Calculated properties

Crystal  System  Functional  Remark  Vibrational wavenumber of P in the frozen host (lowest of its three modes) [cm^-1]  Vibrational wavenumber of P in the frozen host (intermediate mode of three) [cm^-1]  P vibrational frequency (highest of three modes, frozen lattice) [cm^-1]
subsurface P interstitial at the Si-terminated IrSi(011) surface  axes b < a < c, 1.3 P atoms/nm², most stable site 2.15 to 4.3 Å deep  rev-vdW-DF2  a whole plane shifted sideways, so it may depend on the slab's size  345  375  464